Computed values

Q: What does DFT-r2SCAN give for the 17 non-hydroxyl O atoms (those within 4 Å of the defect) at an O vacancy holding two H (charge +2; as one H on metal and a hydroxyl; the missing O was bonded to 1 Ga and 2 Zn; nearest metals Ga at 1.8 Å, Zn at 2.5 Å, Zn at 2.8 Å, In at 3.1 Å and Ga at 3.7 Å) in low-density non-crystalline InGaZnO4 (mass density 4.75 g/cm³) (remark: not checked against measurements; a learned potential made the glass; without the cell's charged background, about 0.2 eV higher per unit of positive charge)?
A: The initial-state contribution to the mean oxygen 1s binding-energy shift from the same atoms in the absence of the defect is 0.25 eV.